Simulation summary

crystal	space group	case	functional	remark	result
In-Ga-Zn oxide (amorphous, 5:1:3 metal atomic ratio)	-	O atom (neighbours Ga at 1.89 Å (which has 5 O), Zn at 2.06 Å (5 O), In at 2.10 Å (6 O), In at 2.12 Å (5 O)), defect-free, quenched sample 3, 1 eV broadening, energy scale calibrated to ZnO's measured peak	r2SCAN with half a core hole	such values missed their lab check; a learned potential made the glass	O K-edge absorption onset at a cross section of 0.25 Mb 532.20 eV; E$_{centroid}$ (O K-edge XAS, 528–548 eV) 539.24 eV; O K-edge XAS peak position (1st of 4 peaks) 535.1 eV; hν at the 2nd of 4 O K-edge absorption maxima 538.5 eV; O K-edge absorption peak energy (3rd of 4 peaks) 540.7 eV; position of the 4th of 4 absorption peaks at the O K edge 543.3 eV
amorphous Ga$_{2}$O$_{3}$	-	O atom (bonded to 3 Ga; 3.12 Å from the defect) at interstitial H (charge -1; as H on metal; nearest metals Ga at 1.5 Å, Ga at 3.0 Å, Ga at 3.1 Å, Ga at 3.1 Å and Ga at 3.2 Å)	r²SCAN	not checked against measurements; a learned potential made the glass; usually not the lowest form at this charge; without the cell's charged background, about 0.2 eV higher per unit of positive charge; with the core hole its sign may differ	O 1s binding energy shift without final-state effects, relative to the O average in the defect-free film 0.06 eV; initial-state oxygen 1s core-electron binding energy minus that of the same atom without the defect -0.07 eV
SiGe (space group F-43m) doped with 2.2×10²⁰ cm⁻³ Al occupying 0.926% of the Si sublattice	-	ordered alloy, periodic array of neutral dopants, at the undoped r2SCAN lattice, no spin-orbit coupling	r²SCAN	not checked against measurements	folding-corrected band slope dE/dk at the Fermi surface relative to the undoped band's 0.99; spectral weight retained by the unfolded band at E$_{F}$ 94 %; Al contribution to the band at the Fermi level 1.0 %; pre-doping band weight on the replaced atom at E$_{F}$ 0.4 %
dried amorphous SiO2, with strained, exposed Si and 1.4 free OH per nm²	-	P atom (bonded to 3 H, and to Si of the surface) of intact adsorbed PH3, coverage 0.69 per nm²	PBEsol ΔSCF on r2SCAN+rVV10 geometries	not checked against measurements; one small patch, and a learned potential made the glass; the surface is metastable, as it has a lower form	P 2p3/2 XPS peak shift in binding energy, referenced to P with 3 bonded H neighbours in PH$_{3}$ vapour 1.38 eV
bare Ge(100), with buckled dimers (p(2×2))	-	surface Ge atom (bonded to 3 Ge, and to Ga of the adsorbate; 0.3 Å below the adsorbate-free surface's top heavy atom) beside reacted GaMe3 (split into C2H6Ga (on Ge) and CH3 (on Ge)), coverage 0.78 per nm²	PBEsol ΔSCF on r2SCAN+rVV10 geometries	its lab check passed, but had no case like this; a 3p hole stands in for the 3d one; other products may be lower	germanium 3d5/2 ionisation energy referred to the adsorbate-free surface's vacuum level after calibration against a single measured line 33.70 eV; ΔBE(Ge 3d5/2) vs. the substrate peak -0.12 eV
a Si dangling bond (backed by two O and one Si) near the interface of SiO2 on Si(001) (model 2)	-	0.9 Å into the amorphous SiO2 from interface 1, total charge +1, reaction: Si-H → bare Si + H in a nearby bond	r²SCAN	one path at one site in one model; the same calculation in HSE06 missed its lab check	activation energy for the reverse reaction, E$_{a}$,r 0.54 eV
the reaction AlClI* → AlCl* + I* on Al/Sc-terminated Al3Sc(111)	-	-	r2SCAN+rVV10//rev-vdW-DF2	this method puts whole depositions too far uphill	ΔE$_{rxn}$ (species adsorbed separately) -0.32 eV
reaction cyclo[C(CH(CH3)2)CHCHC(CH3)(O)CHCH]* → cymene* + O* on Ru(10-11)	-	cymene: p-cymene	rev-vdW-DF2	this method missed its lab check	activation energy from the adsorbed reactant 0.42 eV
cubic Y2O3	Ia-3	Al on Y's site next to Zr on Y's site, charge -1, C1 symmetry, local vibrational mode: the only one found about its light atoms, mainly a stretch of O-Al	r²SCAN	its lab check passed, but had no case like this; the structure may be metastable in r2SCAN	¹⁶O → ¹⁸O isotope shift of the harmonic frequency for an O atom 1.82 Å from the defect Al atom -15.7 cm-1
amorphous InGaZnO$_{4}$ with a low mass density of 4.75 g cm⁻³	-	O atom (bonded to 2 Ga and 1 Zn at 1.83 to 2.00 Å), defect-free, quenched sample 3	LAK on r2SCAN geometries	such values missed their lab check; a learned potential made the glass	C_Q(¹⁷O) 5.32 MHz
4H-SiC	-	Mg-on-C substitution, 4H polytype, quasi-cubic (k) C site, charge +2, 2 unpaired electrons, Mg relaxed off the site, no free-carrier scattering, 1e20 defects/cm³, averaged over directions	HSE06 (partly with r2SCAN force constants) + T-matrix and Boltzmann transport	the same calculation in r2SCAN missed its lab check on dopants that give free carriers; the defect's scattering is probably a little low; leaves out scattering by the defect's spin or reorientation; may not be converged in the phonon mesh; from a small supercell, whose images affect the defect strongly	κ$_{lat}$ at 300 K with the defect modeled as a pure force-constant perturbation 165 W m-1 K-1
Cu$_{2}$O(100) with 5.6×10¹⁴ cm⁻² bridging OH (copper native oxide model)	-	reaction EtOH → OEt* + H* (by O-H scission; EtOH = ethanol), 1.43 nm² cell	optB88-vdW//r2SCAN+rVV10	r2SCAN+rVV10 missed its lab check on barriers	energy barrier with respect to the adsorbed state 0.69 eV; apparent barrier (transition state vs. separated reactants) -0.07 eV
indium adatom on a free-standing trigonal-prismatic (2H) MoS$_{2}$ monolayer	-	-	r2SCAN+rVV10	depends on the cell's size; a carrier spreads over the cell; not checked against measurements	binding energy of the free neutral atom to the sheet (positive if bound) 1.50 eV
AlH2Cl adsorbed on Al/Ni-terminated NiAl(110)	-	-	RPBE//rev-vdW-DF2	the same calculation in rev-vdW-DF2 missed its lab check on binding energies	Gibbs adsorption energy within the harmonic approximation at 200 °C and 10 Pa -0.13 eV; Gibbs adsorption energy within the harmonic approximation at 300 °C and 10 Pa 0.12 eV; Gibbs adsorption energy within the harmonic approximation at 400 °C and 10 Pa 0.37 eV
W_1 on bare monoclinic HfO$_{2}$($\bar{1}$11)	-	unreacted with the surface	rev-vdW-DF2	the same calculation in r2SCAN+rVV10 missed its lab check; rests on an intact structure that is metastable against reacting with the surface	energy released on adsorbing a free atom from vacuum (positive if exothermic) 2.63 eV
antipolar o-HfO$_{2}$ (Pbca) containing 25 cation% Zr in successively filled adjacent cation layers perpendicular to [010] of the polar phase	-	stress-free, Hf24Zr8O64 cell	r2SCAN+rVV10	-	volume/cation 33.06 Å^3
polar dissociation of an isolated FeBr(CO)$_{2}$ molecule to Fe(CO)$_{2}$⁺ and Br⁻ by electron impact	-	-	ωB97M-V//ωB97X-D3(BJ)	not checked against measurements; a ground state's spin is unsure	E$_{th}$ (thermochemical, 0 K) 6.71 eV
SiF$_{3}$/Mo(110)	-	-	optB88-vdW//rev-vdW-DF2	the same calculation in rev-vdW-DF2 missed its lab check	E$_{form}$ (ref. HF(g), SiH$_{4}$(g), H$_{2}$(g)) -5.21 eV
the gas-phase addition MoO2Br2 + NH3 → Mo(NH2O)(OH)Br2	-	-	ωB97X-D3(BJ)	-	transition-state entropy at 298 K and 1 bar (relative to the separated reactants, triplet path, step 1 of 2) -123.3 J/(mol K); zero-point contribution to the transition-state enthalpy (relative to the separated reactants, triplet path, step 1 of 2) 6.4 kJ/mol
Si0.5Ge0.5(100), with OH on each dimer's Si and H on its Ge, on alternate sides of the row	-	recoil ejection of OH from the surface, kick along the outward normal to the group OH as a whole, which has 1 O-Si bond to the surface and whose O lies 0.57 Å below the highest atom, 1.22 nm² cell at 0 K, one trajectory after a recoil of 5.792 eV	r2SCAN molecular dynamics	-	mag. moment on the OH (atomic spheres, 6.97 fs) 0.00 Bohr magnetons; mag. moment on the OH (atomic spheres, 15.38 fs) 0.00 Bohr magnetons; mag. moment on the OH (atomic spheres, 25.88 fs) 0.41 Bohr magnetons; mag. moment on the OH (atomic spheres, 40.88 fs) 0.59 Bohr magnetons; mag. moment on the OH (atomic spheres, 58.88 fs) 0.66 Bohr magnetons
free-standing Hf$_{0.5}$Zr$_{0.5}$O$_{2}$ slab (parent phase: non-polar orthorhombic Pbcn, orientation: (001), cation layers: 6)	-	indexed on a 5.0 × 5.7 × 5.2 Å cell, Hf and Zr in alternate planes, with 1 H2O taken up on each face per 28 Å² cell	r2SCAN+rVV10	not checked against measurements; sensitive to the arrangement of H	magnitude of the vacuum-level step across the film 0.00 eV; change in ionization potential relative to the bare film (from the bulk VBM, averaged over both surfaces) -0.87 eV
reaction TiCpCl3* + H* → TiCl3* + CpH* on N/Ti-terminated TiN(100)	-	-	harmonic transition-state theory on optB88-vdW//rev-vdW-DF2	the same calculation in rev-vdW-DF2 missed its lab check on barriers; the saddle is only one stage's, and another may be higher; DFT didn't follow the whole path	log10(k$_{rev}$/s⁻¹) at 300 °C, per site at unit coverages 10.9
cubic Cu	Fm$\bar{3}$m	isolated 5.06 nm thick (110) slab, 40 atomic layers	r²SCAN	-	relaxed interlayer spacing d_1,2 (layers numbered from the top) 1.141 Å; relaxed interlayer spacing d_2,3 (layers numbered from the top) 1.316 Å; relaxed interlayer spacing d_3,4 (layers numbered from the top) 1.254 Å
Si(100)-(2×1):Cl with one Cl on each dimer atom	-	etch step (*Si)2(*SiCl)SiCl + HCl(g) → (*Si)(*SiCl)SiCl2 + *SiH (HCl breaking the Si-Si back bond), 1.18 nm² cell	transition-state theory on RPBE//r2SCAN+rVV10	r2SCAN+rVV10 missed its lab check on barriers	log10 of the pseudo-first-order rate constant in s⁻¹ per free site, from the gas at 1 Torr and 25 °C -35.2; log10 of the pseudo-first-order rate constant in s⁻¹ per free site, from the gas at 1 Torr and 250 °C -18.9; log10 of the pseudo-first-order rate constant in s⁻¹ per free site, from the gas at 1 Torr and 600 °C -10.1